CsLi3I4 (Cmcm)
functional: DFT (r2SCAN)
G: 6 GPa
Young's modulus: 16 GPa

Zr6Nb2C7 (P4_332)
functional: DFT (r2SCAN)
G: 157 GPa
Young's modulus: 380 GPa